Calculated properties

crystal & symmetry & case & theory & remark & result \\
\hline
first intermediate in the aqueous cleavage of the Si-N bond of SiH2(NH2)-NHSiH3 (a cluster model of hydrogen-rich nitride or polysilazane) by HF & - & 3 further explicit waters, etchant at 1 mol/L, associative path; at this point: adduct & B3LYP-D4/C-PCM & - & Si-N bond distance (bond to the leaving group) 1.751 angstrom; new Si–F bond length 1.731 angstrom; angle between the newly formed bond and the leaving-group bond 92 degrees \\
gaseous Rh(EtCp)(CO)2 & - & - & PBE0-D3(BJ) & - & shortest bond length from the central Rh to a ligand C atom 1.848 angstrom; longest Rh–C distance, centre to ligand 2.285 angstrom; intrinsic atomic orbital (IAO) charge on the central Rh 0.54 e; QTAIM charge on the central Rh atom 0.47 e \\
SiO$_2$ in the amorphous state & - & one NO molecule & PBE0-D3(BJ) on r2SCAN+rVV10 geometries & not checked against measurements; a learned potential made the glass; the search can miss sites where the gas takes an electron or reacts & overall permeation barrier along the optimal minimum-energy path (MEP) through the glass, referenced to the isolated gas species (5-cell median) 0.68 eV; overall diffusion barrier along the optimal minimum-energy path (MEP) through the glass, referenced to the lowest-energy site (5-cell median) 0.94 eV \\
monoclinic ZrO$_2$($\bar{1}$11), hydroxylated (4.5 bridging OH per nm²) & - & reaction O-H* + Ru(EtCp)2 → O-Ru(EtCp)* + EtCpH (Ru(EtCp)2 = bis(ethylcyclopentadienyl)ruthenium) at a full inhibitor layer of aniline (bound by aniline + OH* → C6H6N* + H2O; 2.3 per nm²), 1.33 nm² cell, gas at 10 Pa & transition-state theory on optB88-vdW//r2SCAN+rVV10 & not checked against measurements; from a constrained structure, not a true saddle; with estimated vibrations & Arrhenius activation energy referenced to the adsorbed state at 250 °C 1.75 eV; base-10 logarithm of the unimolecular rate constant from the adsorbed state in s⁻¹ at 250 °C -4.3; log10 of the reaction probability per impingement at T = 250 °C -12.0 \\
(010) 180° domain wall in orthorhombic Pca21 Hf$_{0.929}$Ti$_{0.071}$O$_2$ & - & with the tetragonal pattern reversed and the polar layers in register, which is locally Pbca, one random arrangement of 168 sites & r2SCAN+rVV10 & - & a-axis length of the single-domain crystal 5.221 angstrom; lattice constant b (of a single domain) 4.996 Å; c$_{single}$-domain 5.027 angstrom \\
gas-phase dissociative ionization e⁻ + ZrCl3(NEt2) → ZrCl3 + NEt2⁺ (rearranged) + 2 e⁻ & - & - & ωB97M-V//ωB97X-D3(BJ) & not checked against measurements & minimum energy thermochemically required for the reaction at 0 K 8.93 eV \\
CO/t-WSi$_2$(112), Si-terminated surface & - & 1.24 nm² cell & optB88-vdW//rev-vdW-DF2 & not checked against measurements & average chemisorption or physisorption energy per adsorbate at 0.8 per nm², negative if bound -0.82 eV \\
bare Ru(0001) & - & (cyclopentadienyl)tris(dimethylamido)hafnium adsorbed on a full inhibitor layer of hexanethiol (bound by HexSH → C6H13S* + ½ H2; 5.7 per nm²), 1.57 nm² cell & rev-vdW-DF2//r2SCAN+rVV10 & not checked against measurements & adsorption energy of the intact molecule, negative when bound -0.41 eV \\
NH$_3$/C54-TiSi$_2$(001) adsorption system with a bare substrate & - & coverage 0.64 per nm², intact & rev-vdW-DF2 & not checked against measurements; the thin slab distorts; the surface is metastable, as it has a lower form & adsorbate binding energy E$_b$ (more negative = stronger binding) -1.28 eV \\
the gas-phase dissociative ionization e⁻ + GaCl(NH3) → Ga(NH3) + Cl⁺ + 2 e⁻ & - & - & PBE0-D3(BJ)//ωB97X-D3(BJ) & not checked against measurements & minimum energy thermochemically required for the reaction at 0 K 17.71 eV \\
ordered Ga$_{0.125}$Al$_{0.875}$N & Cm & Cl$_\text{N}$, an ordered alloy, on the 4b site with 3 Al + 1 Ga neighbours at a mean 1.90 Å & r²SCAN & - & Q$_{Bader}$(Cl), q = +2 -0.92 e; Q$_{Bader}$(Cl), q = +1 -0.95 e; Q$_{Bader}$(Cl), q = 0 -0.93 e \\
anatase TiO2 & I41/amd & interstitial Ru & HSE06 & a lower state may be missing; the guest may have taken a host atom's site; this method missed its lab check on levels & ZPL energy for electron capture by the +5 charge state 2.01 eV; lattice relaxation energy for electron capture by the +5 charge state 0.81 eV; average vibrational quantum for electron capture by a centre of charge +5 83 meV; lower bound on the Huang–Rhys factor S for electron capture in charge state +5 9.7; classical activation energy for non-radiative electron capture by a centre of charge +5 0.45 eV; luminescence peak if a centre of charge +5 captures an electron radiatively 1.20 eV \\
reaction MoO$_2$I$_2$* + Al* → MoO$_2$I* + AlI* on the Mo(110) surface & - & - & harmonic transition-state theory on optB88-vdW//rev-vdW-DF2 & the same calculation in rev-vdW-DF2 missed its lab check on barriers & log10 k$_{fwd}$ (s⁻¹ per site, unit coverages) at 200 °C 5.2; log10 k$_{fwd}$ (s⁻¹ per site, unit coverages) at 300 °C 6.6; log10 k$_{fwd}$ (s⁻¹ per site, unit coverages) at 400 °C 7.5 \\
bare W(110) & - & reaction [C4H7O]* + Hf(OtBu)4 → OtBu* + [C4H7O]Hf(OtBu)3* (Hf(OtBu)4 = tetrakis(tert-butoxo)hafnium) at a full inhibitor layer of butanal (bound by butanal → C4H7O* + ½ H2; 4.0 per nm²), less one molecule per cell,, 1.48 nm² cell & r2SCAN+rVV10 & not checked against measurements; from a constrained structure, not a true saddle & apparent activation energy relative to the separated reactants 1.86 eV; surface reaction barrier starting from the adsorbed state 3.01 eV \\
elemental silicon & - & nearest-neighbor Sb$_\text{Si}$–Cl$_\text{i}$ pair, net spin 1 μB at charge +1 and 0 μB at charge 0, in a metastable form at charge +1 & r²SCAN & it has rearranged away from the named sites; one charge is never the lowest (negative U); the pair isn't bound at some charges; such barriers missed their lab check, and real ones can be far lower & Marcus barrier for electron capture in charge state +1 0.32 eV; E$_b$ (Marcus), hole capture, q = 0 0.01 eV \\
incorporated water (one molecule, as H2O or two hydroxyls) in amorphous In-Ga-Zn-O with [In]:[Ga]:[Zn] = 2:1:3 & - & at a site beside a void where it rests at charge 0 as two hydroxyls, with O bonded to Zn at 1.92 Å, Zn at 2.01 Å, In at 2.25 Å, and O bonded to Zn at 1.92 Å, Zn at 2.06 Å, Zn at 2.20 Å, Fermi level at the conduction band minimum, against water vapour & HSE06 & a learned potential made the glass; not checked against measurements, and a related check on crystals missed; without dispersion; one site in one model & ΔE$_f$ (charge 0) -0.61 eV \\